DFT results

* SnPbS2(010) surface (C2/m, monoclinic), 16.4 Å film: MACE-MPA-0 (machine-learned potential) (remark: doubtful: the cells may differ in a second way, such as a distortion that only some of them made, so their differences needn't come from the stated change) specific surface energy 0.16 J m⁻²
* Co2TaTi(110) surface (P4/mmm, tetragonal), 8.0 Å film: HSEsol (remark: doubtful: it includes the strain energy of another functional's geometry) specific surface energy 2.77 J m⁻²
* PdRh4Ti5(110) surface (P4/mmm, tetragonal), 8.2 Å film: LDA (remark: doubtful: it includes the strain energy of another functional's geometry) specific surface energy 2.32 J m⁻²
* InBiO3(11-20) surface (R3c, rhombohedral), 11.7 Å film: HSE06 specific surface energy 0.96 J m⁻²